crystal, theory, log10 of the oxide selectivity
SiH2[N(CH3)2]2 at a temperature of 200 °C, B3LYP-D3(BJ) saddle energies with OrbMol vibrations in transition-state theory, 7.32
azetidino(isopropylamino)methylsilane at a temperature of 150 °C, B3LYP-D3(BJ) energies with OrbMol vibrations in transition-state theory, 11.5
SiH(CH3)Cl2 at a process temperature of 300 °C, B3LYP-D3(BJ) saddle energies with OrbMol vibrations in transition-state theory, -6.07
Me3SiOMe (T = 350 °C), B3LYP-D3(BJ) energies with OrbMol vibrations in transition-state theory, 2.39